{"formula": "monoclinic Pt2AgS4", "sg": "P2/m", "xc": "DFT-r2SCAN", "lattice constant a [Å]": 6.292, "lattice constant b [Å]": 7.146, "lattice constant c [Å]": 6.823, "density [g/cm³]": 7.632, "mean distance to the nearest neighbour [Å]": 2.386, "β of the conventional cell [°]": 117.3}
{"formula": "monoclinic Sc4TeSe5", "sg": "C2", "case": "+1.2% uniaxial strain along [100]", "xc": "DFT-HSE06", "lattice constant a [Å]": 12.00, "lattice constant b [Å]": 6.812, "lattice constant c [Å]": 7.476, "density [g/cm³]": 4.599, "mean distance to the nearest neighbour [Å]": 2.694, "shortest distance from Te to its first shell of neighbours [Å]": 2.852}
{"formula": "MnZrO3", "sg": "R3c", "case": "-0.75% biaxial strain in the (0001) plane", "xc": "DFT-r2SCAN", "lattice constant a [Å]": 5.352, "lattice constant c [Å]": 14.58, "density [g/cm³]": 5.350, "mean distance to the nearest neighbour [Å]": 2.056, "shortest distance from Mn to its first shell of neighbours [Å]": 2.092, "longest distance from Mn to its first shell of neighbours [Å]": 2.315}
{"formula": "sigma-phase Ta2Al", "case": "+2.4% biaxial strain in the (001) plane", "xc": "DFT-r2SCAN", "lattice constant a [Å]": 10.14, "lattice constant c [Å]": 5.116, "density [g/cm³]": 12.27, "mean distance to the nearest neighbour [Å]": 2.684, "shortest distance from Ta to its first shell of neighbours [Å]": 2.536, "longest distance from Ta to its first shell of neighbours [Å]": 3.359, "experiment": "unstrained Ta2Al (Nb2Al type, P42/mnm): a = 9.828, c = 5.232 Å; unstrained Ta2Al (P42/mnm): density = 12.774 g/cm³ (X-ray)"}